Calculated properties

- orthorhombic ordered AlP₀.₂₅As₀.₂₅Sb₀.₅ [Amm2, orthorhombic]: r2SCAN E_form -0.4 eV/atom